MgGe2I6 (No. 12)
functional: HSE06
calculated min. direct gap: 3.022 eV

Ge2SeTe (Cm), +3% biaxial strain in the (001) plane, other dimensions held
functional: mBJ
calculated min. direct gap: 0.978 eV

Si2H8NO2P (No. 14)
functional: HSE06+D3
calculated min. direct gap: 4.393 eV

Pb2GeO4 (lead orthogermanate) (No. 14)
functional: B1WC
calculated min. direct gap: 3.861 eV

CdZn3SeTe3 (No. 38)
functional: HSE06
calculated min. direct gap: 1.179 eV

SnGeSSe (No. 6), +1.5% shear, axes [100] and [001]
functional: rev-vdW-DF2
calculated min. direct gap: 0.527 eV

PbB2Se4 (No. 97)
functional: HSE06
calculated min. direct gap: 2.698 eV
hole conductivity effective mass (directional harmonic mean): 0.435 m₀

C2H6Br5SeTa (No. 36), in the unit cell of C2H6Cl5SeTa
functional: HSE06+D3(BJ)
calculated min. direct gap: 2.821 eV

hexagonal lanthanum oxysulfide, uniaxially strained by -1% along [1-100]
functional: PBEsol
calculated min. direct gap: 3.121 eV

Ga2F3 (No. 12)
functional: MS2
calculated min. direct gap: 2.757 eV

Zn6SSeTe4 (No. 8)
functional: DD-RSH-CAM+SOC
calculated min. direct gap: 2.134 eV

BaCaTe2 (No. 123), in the unit cell of BaSrTe2
functional: TASK
calculated min. direct gap: 3.004 eV